Calculated properties

rev-vdW-DF2 gives F in place of one Ir atom in the top plane of the stepped Ir(211) surface (F relaxes off the site) (remark: metastable, as the impurity lies lower away from the site) a perpendicular height of fluorine measured from the outermost atoms of the clean surface of 0.92 Å, a F offset from the lattice site of 2.18 Å, a d_min(F–Ir) of 2.16 Å, an atoms-in-molecules (AIM) charge of fluorine of -0.58 e and a maximum relaxation distance of any host atom of 0.14 Å. rev-vdW-DF2 gives the transition state for F penetration into the Si-terminated Mo3Si(110) surface (1.5 × 10¹⁴ F atoms/cm², between the preferred adsorption site and the preferred site up to 2.15 Å below the surface) (remark: the saddle leads to a state with a displaced host atom) a perpendicular height of fluorine measured from the outermost atoms of the clean surface of -2.18 Å, a d_min(F–Mo) of 2.06 Å, a d_min(F–Si) of 2.37 Å and an atoms-in-molecules (AIM) charge of fluorine of -0.79 e.